DFT results

HISS run on interstitially incorporated H close to where an amorphous HfO2 film meets a single layer of WS2, 6.0 Å into the amorphous HfO2 from interface 1, bonded to 1 O at charge +1, bonded to 2 Hf at charge -1 (remark: one site in one model; a metastable level in HSE06; the same calculation in HSE06 missed its lab check) finished: ε(0/-1) − E_VBM (monolayer WS2) = 1.03 eV